{"formula": "MnGaSi", "sg": "I4/mmm", "xc": "r²SCAN", "volume per atom [Å³ per atom]": 13.2}